[r2SCAN+rVV10] amorphous ZnSnO3 network, reaction Sn-O + H2O → Sn-OH + H-O of one molecule with one Sn-O bond, at one 2.29 Å bond picked for a low product, with the attacked Sn bonded to 6 O, and the leaving O to 2 Zn and 2 Sn at angles of 97°, 102° and 133° to the bond, before the molecule comes (remark: a learned potential made the glass): partial charge of the attacked tin from Bader analysis = 2.55 e, partial charge (Bader) on the leaving O = -1.26 e
[r2SCAN+rVV10] amorphous SnO2 network, reaction Sn-O + HCl → Sn-Cl + H-O of one molecule with one Sn-O bond, at one 2.22 Å bond picked as typical, with the attacked Sn bonded to 7 O, and the leaving O to 3 Sn at angles of 113° and 139° to the bond, before the molecule comes (remark: a learned potential made the glass): partial charge of the attacked tin from Bader analysis = 2.58 e, partial charge (Bader) on the leaving O = -1.29 e